HSE06+D3(BJ) run on AlN (space group Fm-3m), (001) surface, 10.1 Å film finished: E_vac − E_CBM = 1.07 eV; vs lab value: AlN (phase not stated): electron affinity = 1.9 eV (clean surface, approximate)
DFT (r2SCAN) run on ordered InSe0.75S0.25 (space group No. 156), neutral Se_{i}, vs. pure elements, 32 atoms/cell (remark: doubtful: it includes the strain energy of another functional's geometry) finished: defect formation enthalpy ΔHf = 2.29 eV
DFT-PBE run on TiTaRu2 (space group P4/mmm), (110) surface, 8.7 Å film (remark: doubtful) finished: electronic DOS in a window of about ±0.2 eV centered on the Fermi energy = 0.739 states/eV per atom
GFN1-xTB (tight binding) run on GeSi3C (space group P1), S substituting for C (next to 3 Ge and 1 Si), 1 in 6 finished: electronic DOS in a window of about ±0.4 eV centered on the Fermi energy = 0.167 states/eV per atom